Computed values

When Cr on Si's site in diamond cubic Si in Fd-3m (charge -1, spin 3/2, about C3v symmetry, nucleus: Cr with 4 Si at 2.43 Å, part of the defect and with the most spin) is calculated with PBEsol on HSE06 geometries (remark: not checked against measurements), the ⁵³Cr quadrupole coupling constant is 16.7 MHz.
When a Cr_Si center in alpha-quartz silicon dioxide (charge -2, spin 2, about C2 symmetry, nucleus: Cr with 4 O at 1.97 to 1.98 Å, part of the defect and with the most spin) is calculated with r2SCAN on HSE06 geometries (remark: not checked against measurements), the ⁵³Cr quadrupole coupling constant is 7.02 MHz.
We ran r2SCAN on HSE06 geometries on a Cr_Si center in 4H-carborundum in P6₃mc (4H polytype, charge -2, spin 2, on the quasi-cubic site of Si, about C3v symmetry, nucleus: Cr with 4 C at 2.05 to 2.07 Å, part of the defect and with the most spin) (remark: not checked against measurements) and found that its ⁵³Cr quadrupole coupling constant is -37.5 MHz.